Compound & Space group & Theory & Result \\
\hline
P2 Sc2 Zr1 & P4/mbm, #127 & r²SCAN & interband ε2 (0.5 eV) 50; interband ε2 (0.75 eV) 33; interband ε2 (1 eV) 22; interband ε2 (1.25 eV) 15; interband ε2 (1.5 eV) 13; interband ε2 (2 eV) 16 \\
Ba1 Mg1 Sr4 & P4/mmm, #123 & r²SCAN & interband ε2 (3 eV) 3.7; interband ε2 (5 eV) 1.6 \\